With r2SCAN, we obtain for K2Ba4Sr2Cr2ZrTiRu4O24 (C2/m, no. 12) a net spin moment of 0.00 Bohr magnetons per atom. With r²SCAN+U+rVV10, we obtain for Nb2VO7 (C2, no. 5) a net spin moment of 0.00 Bohr magnetons per atom. With r²SCAN+U, we obtain for MgCr(O2)(PO4) (C2/m) a formation energy from the elements of -2.29 eV/atom. Calculations on SrSn6 (R-3m, no. 166) with r²SCAN+rVV10 yield a K0 of 42 GPa. With r2SCAN, we obtain for MgMn4Ge3 (Pnma, no. 62) a formation energy from the elements of -0.18 eV/atom. With PBEsol, we obtain for Ti3W4B8 (P4_2mc, no. 105) a formation energy from the elements of -0.78 eV/atom. With r2SCAN, we obtain for TmPtScO5 (Cm) a formation energy from the elements of -2.73 eV/atom. Calculations on Ta3Ir3Bi2 (Cm, no. 8) with r²SCAN+rVV10 yield a mean atomic volume of 20.8 Å³/atom. Calculations on Mg3NiO4 (Pm-3m, no. 221) with r²SCAN+U yield a net spin moment of 0.00 Bohr magnetons per atom. Calculations on LaFeSnO5 (P4/nmm, no. 129) with r²SCAN+U+rVV10 yield a maximum atomic magnetic moment μ_max of 3.71 Bohr magnetons, a magnetization of 0.00 T and an energy gain of the FM state over the most stable alternative spin configuration of -110 meV per magnetic atom. Calculations on Mg2V2Rh5Al (R-3m) with r2SCAN yield a mass density of 8.22 g/cc, a ΔE vs. competing phases of 43 meV per atom, a cohesive energy Ec of 4.98 eV/atom and a density of states at the Fermi level of 0.65 per eV per atom. With r2SCAN, we obtain for GdIn3O6 (P2/c, no. 13) a mass density of 7.21 g/cc, a ΔE vs. competing phases of 34 meV per atom and a cohesive energy Ec of 5.11 eV/atom. Calculations on CaCu5-type YFe5 with r2SCAN yield a mass density of 6.82 g/cc, a ΔE vs. competing phases of 21 meV per atom, a cohesive energy Ec of 4.57 eV/atom and a density of states at the Fermi level of 0.81 per eV per atom. With r²SCAN+U, we obtain for Mo2O3 (R-3c, no. 167) a maximum atomic magnetic moment μ_max of 1.70 Bohr magnetons, a magnetization of 0.00 T and an energy gain of the FM state over the most stable alternative spin configuration of -203 meV per magnetic atom. Calculations on Mg3Ni3Rh8Ga2 (Pm-3m, no. 221) (double counting: fixed, kelvin: 600) with PBEsol+DMFT at 600 K with a fixed double counting yield a relative DMFT spectral weight of the magnetic ions at the poorer gap edge (taken as 0 for no gap or a gap set by a wide band) of 0.00 %. Calculations on ZnTi2GeS6 (Pm, no. 6) with r²SCAN+rVV10 yield a net spin moment of 0.00 Bohr magnetons per atom.